Formula	System	Theory	Remark	Local moment on the Pd atom (charge +3, in its PAW sphere) [μB]	Local moment on the Pd atom (charge +2, in its PAW sphere) [μB]	Local moment on the Pd atom (charge +1, in its PAW sphere) [μB]	Local moment on the Pd atom (charge 0, in its PAW sphere) [μB]	Local moment on the Pd atom (charge -1, in its PAW sphere) [μB]
magnesium aluminate spinel	Pd-for-Mg substitution	r²SCAN	the spin is unsure	0.53	1.06	1.67	1.36	0.78